| formula | case | method | a-axis lattice constant [Å] | thickness d from the bottommost to the topmost atom [Å] | average distance from the dopant site to its 3 nearest neighbors [Å] | relative variation of the area per atom [%] |
|---|---|---|---|---|---|---|
| GeSe | As(Se) in a sheet, biaxial ε_∥ = -1%, doping level 1 in 16 | PBE | 3.625 | 1.667 | 2.506 | 0.000 |